Simulation summary

formula, symmetry, system, method, remark, result
orthorhombic CuSc2Y, Cmcm, -, PBEsol, -, E_f -0.11 eV atom⁻¹
trigonal ordered Zr0.5Ti0.5N(10-10) slab, P-3m1, 6.3 Å thick, LDA, -, electron work function 4.08 eV
AuAg2SiSe4, I-42m, "(100) surface, 8.7 Å film", PBEsol, -, surface energy 0.31 J m⁻²
monoclinic AtCaHO(0 1 0) slab, C2/m, 8.3 Å thick, HSE06, -, IP 6.21 eV
trigonal ordered WS0.25Te1.75, P3m1, "As_Te (site 1 of 7), site fraction 1/28", r2SCAN, doubtful: it includes the strain energy of another functional's geometry, ΔE_sub 0.63 eV
Mg2LaZn4, I4/mmm, -, PBEsol+D3(BJ), doubtful: it includes the strain energy of another functional's geometry, E_f -0.20 eV atom⁻¹
tetragonal Co2PdTi2(1 0 1) slab, P4/mbm, 9.3 Å thick, rev-vdW-DF2, -, density of states N(E) averaged over approximately EF ± 0.2 eV 0.941 states/eV per atom
orthorhombic Ag2AuIn2, Fmm2, -, MS2, -, density of states N(E) averaged over approximately EF ± 0.4 eV 0.300 states/eV per atom
rhombohedral Ag3Au2, R-3m, -, r2SCAN, -, E_f -0.05 eV atom⁻¹
CdHgZn2Te4, R3m, "Ag substituting for Zn (site 2 of 2), 1 in 8", r2SCAN+SOC, doubtful: it includes the strain energy of another functional's geometry, ΔE_sub 1.08 eV
tetragonal Ca6Se8Y, I4/mmm, "Hf_Ca, site fraction 1/12", r2SCAN, -, density of states N(E) averaged over approximately EF ± 0.4 eV 0.001 states/eV per atom
rhombohedral Cl4CuLi3(11-20) slab, R3m, 5.7 Å thick, HISS, doubtful: it includes the strain energy of another functional's geometry, surface energy 0.21 J m⁻²
monoclinic Ag3Al2Zn4, C2/m, -, HSE06, -, density of states N(E) averaged over approximately EF ± 0.4 eV 0.238 states/eV per atom
CuAlSTe, Cc, "I substituting for Te, 1 in 10", MS0, -, calculated largest spacing between adjacent energy levels near the Fermi level 1.730 eV; calculated E_LUMO − E_HOMO 0.000 eV
orthorhombic LaMg2Pt(0 1 0) slab, Cmcm, 10.3 Å thick, HSE06, -, calculated E_gap 0.00 eV
Rb2HgC4N4, I41/amd, "neutral C-on-N antisite, 44-atom cell", DD-r2SCANH, doubtful, calculated largest spacing between adjacent energy levels near the Fermi level 5.612 eV
tetragonal Ge2HfNi(1 0 0) slab, P4/nmm, 7.6 Å thick, PBEsol, -, density of states N(E) averaged over approximately EF ± 0.2 eV 0.649 states/eV per atom
triclinic Pb2SeSn2Te3, P1, -, PBEsol, -, length of lattice vector a 4.442 Å; cell parameter along the b axis 7.673 Å; unit-cell parameter c 7.705 Å
tetragonal CoGa4La2Ru3, P-4m2, "neutral La_i, 30-site supercell", r2SCAN, doubtful, largest displacement of a host atom 1.981 Å
tetragonal FrNa2S4Sb(1 0 0) slab, I-42m, 11.0 Å thick, r2SCAN+rVV10, -, conduction band minimum below the vacuum level 3.41 eV
rutile-type silica(0 0 1) slab, -, 9.4 Å thick, HSE06, -, mean nearest-neighbor separation 1.708 Å; film thickness t from the outermost nuclear positions 8.219 Å; shortest interatomic contact 1.652 Å
triclinic Re2SSeTe2, P-1, "ultrathin sheet, N = 3 layers", HISS, -, CBM effective mass 1.65 mₑ
tetragonal Al5In, P4/mmm, "neutral In_Al (site 2 of 3), 54-site supercell", r2SCAN, doubtful, density of states N(E) averaged over approximately EF ± 0.4 eV 0.366 states/eV per atom
monoclinic Pb3Se2Sn2Te3, C2/m, -, PBEsol, -, E_f -0.39 eV atom⁻¹
AlB2P2As, C2, "(100) surface, 15.4 Å film", vdW-DF3-opt1, doubtful: it includes the strain energy of another functional's geometry, surface energy 1.41 J m⁻²
orthorhombic Ba2PdSr, Immm, -, PET-MAD-S 1.6 (machine-learned potential), -, minimum optical phonon frequency ω_min at the Γ point (imaginary modes negative) 51.01 cm^-1
tetragonal MgRu2ScZr2, I4mm, -, rMS-RPBEl, -, density of states N(E) averaged over approximately EF ± 0.4 eV 0.601 states/eV per atom
TaRuRh2, P4/mmm, "neutral Ru-on-Ta antisite, 32-atom cell, from the pure elements", r2SCAN, -, E_form 2.54 eV
monoclinic AlMo6Ti2(1 0 0) slab, C2/m, 12.1 Å thick, r2SCAN, -, electron work function 3.48 eV
rhombohedral perovskite potassium niobate, -, "Cd_Nb, site fraction 1/7", DD-PBE0, -, calculated largest spacing between adjacent energy levels near the Fermi level 3.234 eV; calculated E_LUMO − E_HOMO 1.099 eV; total spin moment per cell 3 μB; max. atomic spin moment ms 0.616 μB
orthorhombic Ge8MoTi2Zr, C222, -, r2SCAN, -, mean interatomic distance between molybdenum and its 10 nearest neighbouring atoms 2.773 Å
rhombohedral HSe2V, R3m, "ultrathin sheet, 1-layer", rVV10, -, IP 5.90 eV